r2SCAN gives Fe2InO4 (C2/m) a density of 5.85 g/cm^3, a decomposition energy (negative if stable) of 42 meV per atom and a crystal binding energy relative to isolated atoms of 4.94 eV per atom.

r2SCAN gives RbTl3O5 (Pnma) a density of 8.52 g/cm^3, a decomposition energy (negative if stable) of -5 meV per atom and a crystal binding energy relative to isolated atoms of 3.29 eV per atom.

vdW-DF3-opt2 gives monoclinic ZrS3 (zirconium sulfide) (P21/m) a density of 3.78 g/cm^3 and a decomposition energy (negative if stable) of -108 meV per atom. Measurements on it find a density of 3.66 g/cm³ (monoclinic, 298 K).

r2SCAN+rVV10 predicts that SrZr3N4 (Pm-3m) has a density of 6.62 g/cm^3, a decomposition energy (negative if stable) of 263 meV per atom, a crystal binding energy relative to isolated atoms of 6.47 eV per atom and an electronic density of states at the Fermi level N(EF) of 0.22 per eV per atom.

r2SCAN predicts that rhombohedral intermetallic U2GaAl3 (R-3m) has a density of 9.04 g/cm^3, a decomposition energy (negative if stable) of 6 meV per atom, a crystal binding energy relative to isolated atoms of 4.39 eV per atom and an electronic density of states at the Fermi level N(EF) of 0.86 per eV per atom.

r2SCAN+U gives thortveitite-type V2Zn2O7 a density of 4.30 g/cm^3 and a decomposition energy (negative if stable) of 22 meV per atom.

r2SCAN+rVV10 gives rhombohedral InSiTe3 (R-3) a density of 5.58 g/cm^3, a decomposition energy (negative if stable) of -39 meV per atom and a crystal binding energy relative to isolated atoms of 3.29 eV per atom.

r2SCAN gives trigonal intermetallic Fe2Zn (P-3m1) a density of 7.83 g/cm^3, a decomposition energy (negative if stable) of 95 meV per atom, a crystal binding energy relative to isolated atoms of 3.51 eV per atom and an electronic density of states at the Fermi level N(EF) of 0.70 per eV per atom.